Computed values

- wurtzite GaN in P63mc, P on N's site next to P on N's site, charge +1, spin 1/2, about Cs symmetry, nucleus: Ga with 4 N at 1.93 to 1.95 Å, 5.04 Å from the atom with the most spin, mean of 2 alike: PBEsol on HSE06 geometries (remark: this charge is never the stable one; the isotropic part lacks core polarization) isotropic hf interaction constant a of ⁶⁹Ga 9.27 MHz, b(⁶⁹Ga) (axial hf term, A∥ = a + 2b) 3.18 MHz